[r2SCAN meta-GGA] InGaZnO4 quenched into the amorphous state at 270 K ps⁻¹, Ga atom (bonded to 4 O; 3.90 Å from the defect) at an O vacancy (charge +2; the missing O was bonded to 1 In, 1 Ga and 1 Zn; nearest metals In at 1.9 Å, Zn at 2.0 Å, Ga at 2.5 Å, Ga at 3.1 Å and Ga at 3.3 Å) (remark: not checked against measurements; a learned potential made the glass; without the cell's charged background, about 0.2 eV higher per unit of positive charge; with the core hole its sign may differ): Ga 1s binding energy shift without final-state effects, relative to the Ga average in the defect-free film = 0.35 eV, change in the atom's initial-state Ga 1s binding energy on introducing the defect = 0.15 eV